Calculated properties

At the r²SCAN+rVV10 level, HfSeTe [P3m1, #156] shows a mean atomic volume of 28.0 Å^3/atom.